Simulation summary

Formula; Space group; Functional; E_f [eV atom⁻¹]; observed
Ga2Si; C2, no. 5; DFT (r2SCAN); 0.07; -
NbCO4; C2/m, no. 12; r2SCAN+rVV10; -2.14; -
V2OCl4; Pmmn, no. 59; r2SCAN+U+rVV10; -1.73; -
MgCN2; C2/m; r2SCAN+rVV10; -0.75; MgCN2 (R-3m): formation enthalpy -252.3 kJ/mol, or -0.6537 eV/atom
Y2Ge; Ima2, no. 46; DFT (r2SCAN); -0.79; -
Ba3Cu2O5; Cmcm, no. 63; DFT (r2SCAN); -2.05; -
Na2HgSn; P4/nmm, no. 129; DFT (r2SCAN); -0.20; -
Bi2ZrO5; P4_2, no. 77; r2SCAN+rVV10; -2.23; -
Mg3Mn2N4; Pmmn, no. 59; hybrid DFT (HSE06); -0.57; -
CN2S2Cl2; P2_1/m, no. 11; r2SCAN+D4; 0.08; -
LaCo2As3; Amm2, no. 38; r2SCAN+rVV10; -0.64; -
WMoO5; P2_1, no. 4; r2SCAN+rVV10; -2.24; -